{"compound": "ZnSnTe2", "space_group": "P-6m2", "method": "rev-vdW-DF2", "remark": "doubtful: the gap is so narrow that the bands may be inverted", "electron effective mass [electron masses]": 0.49}
{"compound": "YSbO4", "space_group": "I41/amd", "method": "DFT-PBEsol", "electron effective mass [electron masses]": 0.38}